DFT results

At the r²SCAN level, a free-standing 0.64 nm thick (0001) film of Ru in P63/mmc (3 atomic layers) (remark: not checked against measurements) shows a formation energy per atom relative to the parent bulk crystal at 0 K of 0.721 eV atom⁻¹ and a (E − E_bulk)/A at 0 K (A the nominal surface area) of 2.73 J/m².

According to r²SCAN, Mo in Im3̄m (shear plane (123), shear direction [1̄1̄1], remaining stresses zero) has a minimum phonon frequency over q-points commensurate with a small supercell at a shear strain of 17.5% (excluding acoustic modes at Γ, imaginary given as negative) of 2.55 THz.

According to rev-vdW-DF2, the reaction BCl3* → BCl2* + Cl* on Ir(111) (remark: this method missed its lab check) has a forward activation barrier from the adsorbed reactant of 0.10 eV and a TS energy vs. gas-phase reactant of -1.15 eV.

According to r2SCAN+rVV10, the reaction O-SiHMe2* + H → O-SiHMe(CH2)* + H2 (hydrogen abstraction by a radical; following O-H* + SiH2Me2 → O-SiHMe2* + H2; the grafted Si is bonded to one O of the surface) on α-cristobalite SiO₂(101) at a hydroxyl coverage of 4.9 nm⁻² (one OH per silanol Si) (simulation box cross-sectional area: 1.63 nm2) (remark: not checked against measurements) has an overall reaction energy ΔE (isolated reactants → isolated products) of -0.15 eV, a relative energy of the adsorbed product state before desorption (separated reactants = 0) of -0.17 eV and an E_des of the gas-phase product of 0.02 eV.